[hybrid DFT (HSE06)] Zr₃CN [R3m], neutral vacancy on the C sublattice (VC), 35-atom cell, μi = μi(pure element) (remark: doubtful: it includes the strain energy of another functional's geometry): energy of formation = 2.5 eV
[MACE-MPA-0 (machine-learned potential)] WMo2Ge6 [Fmmm], (100) surface, 7.0 Å film: E_surf = 1.3 J m⁻²
[vdW-DF2] ordered Mg₀.₅Cd₀.₅In₂O₄ [R3m], neutral Mg-on-In antisite (MgIn) (6-fold site), 28-atom cell, μi = μi(pure element) (remark: doubtful: it includes the strain energy of another functional's geometry): energy of formation = -2.2 eV
[DFT (PBEsol)] Hf₄NiGe [I422]: N(E) within ~0.4 eV of EF = 1.060 states/eV per atom
[MACE-MPA-0 (machine-learned potential)] Ta₂Ni₃Al [P6₃/mmc]: atomic volume = 13 Å3/atom
[hybrid DFT (HSE06)] Pb5STe4 [C2/m]: calculated maximum bandgap in the neighbourhood of the Fermi energy = 1.050 eV, calculated energy separation between the highest filled and lowest empty states = 1.050 eV
[r2SCAN+SOC] Ta₂Ru₃Rh₃ [Pm] (remark: doubtful: it includes the strain energy of another functional's geometry): enthalpy of formation = -0.4 eV/atom
[N12] GaAl2AsSb2 [Cm]: lowest Γ-point phonon frequency excluding acoustic modes (imaginary reported as negative) = 63.28 cm⁻¹
[r2SCAN+D3(BJ)] AgCN₄H₄ [P-1], Cd-on-Ag substitution (CdAg), site fraction 1/4: ΔE_sub = 0.4 eV
[r2SCAN+D3(BJ)] ordered Zr₀.₇₅Ti₀.₂₅Se₀.₂₅Te₁.₇₅ [P3m1], neutral Ti-on-Te antisite (TiTe) (site 6 of 7), 36-site supercell: average outward breathing displacement of the defect's nearest neighbours = -0.076 Å, maximum atomic displacement in the host lattice = 0.165 Å
[DFT-LDA] Mg₂CoIrSn₂ [P-4m2] (remark: doubtful: it includes the strain energy of another functional's geometry): E_mix (ref. MgCoSn and MgIrSn, both P4/nmm) = 10.82 meV atom⁻¹
[DFT (r2SCAN)] W, substitutional Pb (PbW), site fraction 1/54 (remark: doubtful): N(E) within ~0.4 eV of EF = 0.464 states/eV per atom